Formula & System & Functional & Remark & Result \\
\hline
AlN & nitrogen–aluminum divacancy (Va$_{N}$–Va$_{Al}$), charge -1, spin 1/2, about Cs symmetry, nucleus: N with 4 Al at 1.85 to 1.91 Å, 1.85 Å from the atom with the most spin, mean of 2 alike, the higher in isotropic coupling's size of 2 such & DFT-HSE06 & - & ¹⁴N Fermi contact hyperfine constant 7.43 MHz; ¹⁴N anisotropic hyperfine constant b (A∥ = a + 2b) 1.77 MHz; quadrupolar coupling constant C$_Q$ for nitrogen-14 0.33 MHz; electric field gradient asymmetry parameter 0.43; spin-up minus spin-down electron count in the atom's Voronoi cell 0.036 electrons; spin-up minus spin-down s occupation in the atom's PAW sphere 0.003 electrons \\
sinoite (Si$_2$N$_2$O) & Ti incorporated on the Si sublattice (Ti$_{Si}$), charge -2, spin 1, about C1 symmetry, nucleus: N with 2 Si at 1.64 Å and 1 Ti at 2.08 Å, 2.08 Å from the atom with the most spin & r2SCAN on HSE06 geometries & this charge is never the stable one; the ground state is unsure; in a test radical the isotropic part was over 25% off the all-electron value & ¹⁴N Fermi contact hyperfine constant -2.76 MHz; ¹⁴N anisotropic hyperfine constant b (A∥ = a + 2b) 0.24 MHz \\
beta-Si$_3$N$_4$ & Sn incorporated on the Si sublattice (Sn$_{Si}$), charge -1, spin 1/2, about Cs symmetry, nucleus: N with 2 Si at 1.68 Å and 1 Sn at 2.03 Å, 2.03 Å from the atom with the most spin & r2SCAN on HSE06 geometries & this charge is never the stable one; in a test radical the isotropic part was over 25% off the all-electron value & ¹⁴N Fermi contact hyperfine constant 58.1 MHz; ¹⁴N anisotropic hyperfine constant b (A∥ = a + 2b) 8.76 MHz \\
GaN & Ga interstitial (Ga$_{i}$), charge +2, spin 1/2, about C3v symmetry, nucleus: N with 4 Ga at 1.95 to 1.97 Å, 2.73 Å from the atom with the most spin, mean of 3 alike & DFT-HSE06 & - & ¹⁴N Fermi contact hyperfine constant 34.2 MHz; ¹⁴N anisotropic hyperfine constant b (A∥ = a + 2b) 3.87 MHz; quadrupolar coupling constant C$_Q$ for nitrogen-14 0.58 MHz; electric field gradient asymmetry parameter 0.27; spin-up minus spin-down electron count in the atom's Voronoi cell 0.081 electrons; spin-up minus spin-down s occupation in the atom's PAW sphere 0.012 electrons \\